First-principles data

WAlB (tungsten aluminum boride) (I41/amd) by DFT (r2SCAN) => density 10.63 g/cm³, energy above competing phases 5 meV/atom, cohesive energy 6.24 eV/atom, states at Fermi level 0.18 per eV per atom
Sr2SnGeO6 (I4/m), (211) surface by DFT (r2SCAN) => surface energy 1.28 J/m²
Gd17Bi7O36 (P3m1) by DFT (r2SCAN) (remark: the magnetic order is undecided) => largest atomic moment 6.88 μB, magnetisation 0.09 T, lead of parallel spins over the best other order -4 meV per magnetic atom
MgIn2N2 (R-3m) by G0W0 from r²SCAN (with r²SCAN's spin-orbit coupling added) => calculated least direct gap by G0W0 with spin-orbit coupling 1.07 eV, calculated excess of the least direct gap over the band gap by G0W0 with spin-orbit coupling 0.06 eV
ordered In0.5Ga0.5AlTe3 (P1) by hybrid DFT (HSE06) => volume 33.8 Å³ per atom
Cs8Li5Cu3Te8 (P-6m2) by HSE06+D3 => calculated band gap 2.15 eV
Cu2SiO3 (P63/mmc), (10-11) surface by DFT (r2SCAN) (remark: perhaps lowered by a distortion) => surface energy 0.66 J/m²
Ta8InTe (P42/m) by r²SCAN+rVV10 => density 15.37 g/cm³, energy above competing phases 62 meV/atom, cohesive energy 7.22 eV/atom, states at Fermi level 0.73 per eV per atom
H3P5O9 (P-1), no spin by DFT (r2SCAN) => calculated band gap 4.36 eV
Li2MoTe2 (R-3c), (10-14) surface by r²SCAN+rVV10 => ionization energy 4.13 eV
PdPtAl4 (P4/mmm) by DFT (r2SCAN) => formation energy -0.80 eV per atom
Hf6Ge7Se7 (P2/c) by r²SCAN+rVV10 => formation energy -0.96 eV per atom
TlNb3O6 (R-3) by hybrid DFT (HSE06) => calculated least direct gap 0.89 eV
Ba9Nb7F53 (P1) by DFT (r2SCAN) => density 4.88 g/cm³, energy above competing phases 24 meV/atom, cohesive energy 5.36 eV/atom
ordered In0.5Al0.5P (P-4m2) by hybrid DFT (HSE06) => magnetic moment 0.00 μB per atom
Sr3Ta4O13 (P21) by hybrid DFT (HSE06) => calculated least direct gap 4.45 eV
Sc5Te4Se4(001) surface (P-1) by DFT (r2SCAN) => work function 6.80 eV
Ba2TaO4 (I4/mmm) by DFT (r2SCAN) => density 7.70 g/cm³, cohesive energy 6.39 eV/atom, states at Fermi level 0.286 per eV per atom
Zr6Cu3P8 (Pm) by DFT (r2SCAN) => formation energy -1.13 eV per atom
NiB (nickel monoboride) (Pnma) by DFT (r2SCAN) => density 7.28 g/cm³, energy above competing phases 10 meV/atom, cohesive energy 5.66 eV/atom, states at Fermi level 0.36 per eV per atom; vs experiment: NiB (CrB type, Cmcm): density 7.13 g/cm³
Mo3N2 (R-3m), (10-11) surface by DFT (r2SCAN) => work function 4.50 eV
LiMnSe2 (P-3m1) by DFT (r2SCAN) => density 4.81 g/cm³, energy above competing phases 10 meV/atom, cohesive energy 3.48 eV/atom, states at Fermi level 0.43 per eV per atom
AcC9 (P-3m1) by r²SCAN+D4 => formation energy -0.07 eV per atom
Co4B6O13 (I-43m) by hybrid DFT (HSE06) => formation energy -2.24 eV per atom
AcCl3 (actinium chloride) (P63/m), (12-30)-oriented surface by r²SCAN+rVV10 => surface energy 0.34 J/m²
LiMn2Si2Te6 (R3) by DFT (r2SCAN) => formation energy -0.41 eV per atom
CuMnSe2 (R3m) by DFT (r2SCAN) => magnetic moment 1.01 μB per atom
MnGeO4 (P42/m) by DFT (r2SCAN) => density 4.70 g/cm³, energy above competing phases 44 meV/atom, cohesive energy 4.95 eV/atom
ordered MnCoNiSn0.5Ge0.5(10-11) surface (R-3m) by DFT (r2SCAN) => surface energy 1.74 J/m²
LiRhAl2(111) surface (Fm-3m) by r²SCAN+rVV10 => work function 3.39 eV
Sr2Pa2O7 (P21), neutral O-site vacancy (V_O) by DFT (r2SCAN) => change of the net moment by a vacancy 1.03 μB
In5O5(OH)Cl4 (Cmc21) by optB86b-vdW => volume 17.7 Å³ per atom